| formula | symmetry | case | theory | average nearest-neighbor distance [Å] | shortest center-to-vertex distance in the Ga coordination polyhedron [Å] | longest Ga bond length in the first coordination shell [Å] |
|---|---|---|---|---|---|---|
| ScGaO3 | Pnma | +1.5% [001] uniaxial strain, lateral dimensions fixed | PBE | 2.016 | 1.976 | 2.072 |